DFT results

ωB97M-V//ωB97X-D3(BJ) run on the gas-phase dissociation WI3⁺ → WI2 + I⁺ (remark: not checked against measurements; includes a large, rough spin-orbit shift; a ground state's spin is unsure) finished: dissociation energy at 0 K = 5.43 eV
optB88-vdW//rev-vdW-DF2 run on SiHI* → SiH* + I* on Ni/Si-terminated NiSi(111) (remark: not checked against measurements) finished: reaction energy (each species adsorbed separately) = -0.82 eV
HSE06-D3(BJ)//r²SCAN+rVV10 run on a-SiO2 (1.4 free OH nm⁻²), etch step (*O)3SiF + HF(g) + H2O(g) → (*O)2SiF2 + *OH + H2O(g) (HF breaking the Si-O back bond, with H2O as the proton's relay), central Si with r(Si–F) = 1.58 Å and r(Si–O) = 1.62, 1.64, 1.66 Å before reaction, scissile bond 1.66 Å, A_cell = 1.45 nm² (remark: one patch of a glass that a learned potential made; one site of one small amorphous model; other bonds change too; the surface is metastable, as it has a lower form) finished: calculated gap of the thin slab with its surface states (after the step, with any gaseous product gone) = 6.85 eV, highest occupied level of the slab (after the step, with any gaseous product gone, relative to vacuum) = -8.62 eV, lowest unoccupied level of the slab (after the step, with any gaseous product gone, relative to vacuum) = -1.77 eV
RPBE//r²SCAN+rVV10 run on bare TiN(100) surface, reaction HfCp(NMe2)3 → Hf(C5H5)(NMe2)2* + NMe2* (HfCp(NMe2)3 = (cyclopentadienyl)tris(dimethylamido)hafnium), 1.16 nm² surface unit cell (remark: r2SCAN+rVV10 missed its lab check on barriers; a higher saddle may lie on the way; crowded by its periodic images) finished: activation barrier (from the adsorbed state) = 1.02 eV, transition-state energy (relative to the separated reactants) = 2.70 eV
scalar-relativistic CCSD(T) run on an isolated pair of neutral Ti and Ru atoms, lowest electronic state found, relative to the separate atoms (remark: not checked against measurements) finished: interaction energy (0.3 Å apart) = 6645.8 eV, interaction energy (0.35 Å apart) = 4443.8 eV, interaction energy (0.4 Å apart) = 3095.1 eV, interaction energy (0.45 Å apart) = 2226.0 eV, interaction energy (0.5 Å apart) = 1637.6 eV, interaction energy (0.6 Å apart) = 933.7 eV
HSE06 ΔSCF on r²SCAN+rVV10 geometries run on clean Si(100)-p(2×2) with buckled dimers, surface Si atom (bonded to 3 Si, and to Si of the adsorbate; 0.3 Å below the adsorbate-free surface's top heavy atom) beside reacted SiH3Cl (split into SiH3 (on Si) and Cl (on Si)), adsorbed at a surface density of 0.85 × 10¹⁴ per cm² (remark: its lab check passed, but had no case like this; other products may be lower) finished: core-level Si 2p3/2 binding energy (from the vacuum level of the adsorbate-free surface, calibrated to one measured line) = 104.44 eV, core-level Si 2p3/2 binding-energy shift (relative to the substrate's own line) = 0.15 eV
HSE06 run on indium gallium zinc oxide (P2/m), V(Ga)–Hf(In) center, Ga and Zn ordered in rows, charge -1, spin 1/2, on the In site with 6 O at a mean 2.19 Å, about C1 symmetry, nucleus: O with 2 Ga at 1.90 to 1.91 Å and 1 Zn at 1.99 Å, 2.61 Å from the atom with the most spin finished: isotropic ¹⁷O hyperfine coupling a = -5.74 MHz, axial ¹⁷O hyperfine coupling b (A∥ = a + 2b) = -5.82 MHz, quadrupole coupling eQVzz/h of ¹⁷O = 5.03 MHz, field-gradient asymmetry η = 0.57, net spin on the atom (in its Voronoi cell) = 0.029 electrons, net s spin on the atom (in its PAW sphere) = 0.001 electrons
rev-vdW-DF2//r²SCAN+rVV10 run on SiMe3(NMe2) adsorbed on hydroxylated anatase TiO2(001), with 4.7 terminal OH per nm², coverage 0.78 per nm², intact (remark: not checked against measurements; the real surface's reconstruction is left out; at best metastable, as a reacted form is lower in r2SCAN+rVV10) finished: adsorption energy (negative if bound) = -0.73 eV
HISS run on oxygen vacancy near the a-Al2O3/a-In3GaZn2O8 interface, 1.4 Å deep in a-Al2O3 from interface 2, bonded to 3 Al, for E_F at the valence band edge of a-In3GaZn2O8 and O2 molecules as the reservoir (remark: one site in one model; includes a wider rearrangement of the stack; not checked against measurements) finished: formation energy (charge 0) = 6.44 eV
r²SCAN+rVV10//rev-vdW-DF2 run on the reaction Al(CH2CHCH2)(C2H5)* → Al(C2H5)* + CH2CHCH2* on Al/Co-terminated CoAl(110) (remark: the same calculation in rev-vdW-DF2 missed its lab check; the slab's lower magnetic state isn't used) finished: activation barrier from the adsorbed reactant = 0.17 eV
PBEsol run on Al3Sc (Pm-3m), randomly placed interstitial N atoms, 12.0 per 100 lattice sites finished: typical distance from N to the nearest N = 2.88 Å, typical distance from N to the nearest Sc = 2.17 Å, typical distance from N to the nearest Al = 1.99 Å, typical distance from Sc to the nearest Sc = 3.98 Å, typical distance from Sc to the nearest Al = 2.83 Å, typical distance from Al to the nearest Al = 2.85 Å
r²SCAN+rVV10 run on AlN(10-10), with one NH2 on each top Al and one H on each top N, after adsorbing 1.1 HF per nm², reaction HF(g) → HF(surface, split or whole), 0.93 nm² cell (remark: not checked against measurements) finished: mean reaction energy (from zero up to this coverage) = -1.86 eV
DD-PBE0 on r²SCAN+rVV10 cells run on amorphous HfO2 (remark: a learned potential made the glass) finished: calculated gap with tail states = 6.14 eV
r²SCAN run on O vacancy plus added SH near the interface between amorphous Al2O3 and the amorphous InGaZnO4 beneath it, 0.6 Å deep in a-Al2O3, measured from interface 1 (remark: one site in one model; the passivant doesn't stay bonded at the defect; this method missed its lab check) finished: O-H bond length (charge state +3) = 0.978 Å, harmonic O-H stretch wavenumber (charge state +3) = 3503 cm-1, anharmonic O-H stretch wavenumber (charge state +3) = 3280 cm-1, harmonic O-D stretch wavenumber (charge state +3) = 2550 cm-1, anharmonic O-D stretch wavenumber (charge state +3) = 2432 cm-1
transition-state theory on r²SCAN+rVV10 run on clean tungsten (110) surface, reaction HfCl4 → HfCl3* + Cl* at a full inhibitor layer of trichloro(propyl)silane (bound by Si(nPr)Cl3 → SiC3H7* + 3 Cl*; 1.3 per nm²), 1.48 nm² supercell, gas pressure 10 Pa (remark: not checked against measurements; from a constrained structure, not a true saddle; the inhibitors move aside, over an unknown barrier; with estimated vibrations) finished: log10 of the reverse rate constant in s⁻¹ (250 °C) = 6.4, log10 of the reaction probability per collision (250 °C) = 0.0
r²SCAN run on wurtzite gallium mononitride (P63mc), point defect Ag(Ga), spin magnetic moments of 3 and 2 μB in charge states +1 and 0, respectively (remark: such barriers missed their lab check, and real ones can be far lower) finished: Marcus capture barrier (electron capture at charge +1) = 2.40 eV, classical capture barrier from the configuration-coordinate curves (hole capture at charge 0) = 0.00 eV, Marcus capture barrier (hole capture at charge 0) = 0.00 eV
r²SCAN-D4//ωB97X-D3(BJ) run on Cl atom loss from gaseous MnCl(CO)4 to form Mn(CO)4 (remark: not checked against measurements; a ground state's spin is unsure) finished: bond dissociation energy at 0 K = 3.80 eV
ωB97M-V//ωB97X-D3(BJ) run on the gas-phase dissociation Cu(acac)(PF3)⁺ → Cu(PF3) + acac⁺ (rearranged), acac: acetylacetonato (remark: not checked against measurements) finished: dissociation energy at 0 K = 4.88 eV
r²SCAN+rVV10 run on atomic O adsorbed on Ge(111), with one H on each top Ge atom, coverage 0.80 per nm² (remark: not checked against measurements; at best metastable, as a reacted form is lower in r2SCAN+rVV10; a bond of the surface opens) finished: adsorption energy (negative if bound) = -4.59 eV, adsorption energy (against half a free O2 molecule) = -1.76 eV
HSE06 ΔSCF on r²SCAN+rVV10 geometries run on bare β-Ga2O3 (010) surface, surface O atom (bonded to 4 Ga; 1.7 Å below the surface's top heavy atom; one of 4 alike) (remark: its lab check passed, but had no case like this; the surface is metastable, as it has a lower form) finished: core-level O 1s binding energy (from the vacuum level, calibrated to one measured line) = 536.44 eV, core-level O 1s binding-energy shift (relative to the substrate's own line) = 0.15 eV
LDA run on rutile TiO2 supercell (8 formula units) containing 1 interstitial H plus 1 Al substituting for Ti, coherent (101) epitaxy on MoO2, most stable of the configurations tested, P1, ideal rutile setting, single-domain state at 0 K, strain held fixed (remark: the same calculation in r2SCAN+rVV10 missed its lab check; for one orientation of the dopants; the cell is polar, so this may be a frozen ferroelectric's response; undoped rutile TiO2 comes out much too soft) finished: mean static permittivity = 76.9, static permittivity normal to the film = 77.4, static permittivity along a = 50.8, static permittivity along b = 62.4, static permittivity along c = 118
HSE06 on r²SCAN+rVV10 geometries run on layered hexagonal AlN alloyed with Yb (16.7% of the cation sublattice), flat layers imposed, fully relaxed, single Al40Yb8N48 SQS (remark: this method missed its lab check; 4f levels left out) finished: calculated band gap (counting any defect levels) = 3.52 eV
r²SCAN + Boltzmann transport run on bcc Mo(211) under a thin melt-quenched Si3N4 layer, layer of 48 atoms per nm², mean of 2 samples, 146 Å² surface cell (remark: this method missed its lab check; a learned potential made the layer) finished: diffuseness 1 - p of electron scattering (share of drift momentum lost, 0 if specular) = 0.737, added resistivity times thickness per surface of a thick film (averaged over current directions) = 8.45 μΩ cm nm, added resistivity times thickness per surface of a thick film (current along [1-1-1]) = 7.35 μΩ cm nm, added resistivity times thickness per surface of a thick film (current along [01-1]) = 9.55 μΩ cm nm
r²SCAN run on 3C-SiC (F-43m), B on Si's site, in its lowest form at each charge (remark: not checked against measurements) finished: isotropic principal value of the elastic dipole (positive if it expands the crystal) (charge -1, Fermi level at the valence band top) = -8.7 eV
r²SCAN run on indium zinc oxide (amorphous, 5 In per 1 Zn), O atom (bonded to 3 In at 2.07 to 2.11 Å), defect-free quenched configuration #1 (remark: such values missed their lab check; a learned potential made the glass) finished: quadrupole coupling C_Q of ¹⁷O = 7.89 MHz, field-gradient asymmetry η = 0.30
r²SCAN + Landauer transport run on (11-21)[1-100] symmetric tilt grain boundary of hcp Hf (remark: this method missed its lab check) finished: specific resistance = 1.67 fΩ m², mean electron reflection probability = 46.3 %, Landauer conductance per area = 0.2780 ×10¹⁵ S/m²
HSE06 on r²SCAN geometries run on amorphous mixed oxide of indium, gallium and zinc in the atomic proportions 1:2:1, In atom (neighbours O at 2.08, 2.14, 2.19, 2.21 and 2.35 Å; nearest metal Ga at 2.98 Å; 2.35 Å from the defect) at an O vacancy (charge +1; the missing O was bonded to 1 In, 2 Ga and 1 Zn; nearest metals Ga at 1.9 Å, Zn at 2.0 Å, In at 2.3 Å, Ga at 2.5 Å and Ga at 3.1 Å) (remark: not checked against measurements; a learned potential made the glass; this method's Ga and In couplings were 30 to 70% too small in two measured radicals; the isotropic part lacks core polarization; this form is never the stable one in HSE06) finished: isotropic ¹¹⁵In hyperfine coupling = 465 MHz, principal ¹¹⁵In hyperfine value (smallest in size) = 448 MHz, principal ¹¹⁵In hyperfine value (middle in size) = 449 MHz, principal ¹¹⁵In hyperfine value (largest in size) = 500 MHz
PBE0-D3(BJ)/SMD//B3LYP-D4 with no outer waters run on aqueous conversion of [In(C3H3NS)(H2O)5]³⁺ (octahedral, singlet, ligand bound by 1 ring N) to [In(C3H3NS)(H2O)6]³⁺ (pentagonal bipyramidal, singlet, ligand bound by 1 ring N), balanced by liquid water; ligand, in any protonation state: thiazole (remark: not checked against measurements) finished: standard Gibbs energy change at 25 °C = 22.0 kJ/mol
harmonic transition-state theory on optB88-vdW//rev-vdW-DF2 run on elementary step SiF4* + * → SiF3* + F* on NiSi2(111) with Si termination (remark: the same calculation in rev-vdW-DF2 missed its lab check on barriers) finished: log10 of the forward rate constant in s⁻¹ (200 °C) = 1.9, log10 of the forward rate constant in s⁻¹ (300 °C) = 3.6, log10 of the forward rate constant in s⁻¹ (400 °C) = 4.8, log10 of the backward rate constant in s⁻¹ (300 °C, per site at unit coverages) = -1.2, log10 of the reaction probability per collision from the gas (300 °C) = -9.1
ωB97M-V/SMD//B3LYP-D4 run on the aqueous cleavage of the Si-H bond of SiH(GeH3)F-H (a cluster model of SiGe) by HF, 3 further explicit waters, etchant at 1 mol/L, associative path (remark: this method missed its lab check) finished: electronic energy of the reactant complex relative to the separated reactants = -22.7 kJ/mol, electronic energy of the first transition state relative to the separated reactants (Si-F forms) = -20.1 kJ/mol, electronic energy of the intermediate relative to the separated reactants (adduct) = -29.3 kJ/mol, electronic energy of the second transition state relative to the separated reactants (Si-H breaks and H transfer) = 20.9 kJ/mol, electronic energy of the product complex relative to the separated reactants = -97.5 kJ/mol
RPBE ΔSCF on r²SCAN+rVV10 geometries run on adsorbate-free Ru(0001), N atom (bonded to N, and to Ru of the surface) of intact adsorbed N2, adsorbed at a surface density of 0.99 × 10¹⁴ per cm² finished: core-level N 1s binding energy (from the Fermi level, calibrated to one measured line) = 400.12 eV
harmonic transition-state theory on rev-vdW-DF2 run on dissociation of adsorbed CH3 into adsorbed CH2 and H on Ir(111) (remark: this method missed its lab check on barriers) finished: log10 of the forward rate constant in s⁻¹ (200 °C) = 9.7, log10 of the forward rate constant in s⁻¹ (300 °C) = 10.1, log10 of the forward rate constant in s⁻¹ (400 °C) = 10.3, log10 of the backward rate constant in s⁻¹ (300 °C, per site at unit coverages) = 9.2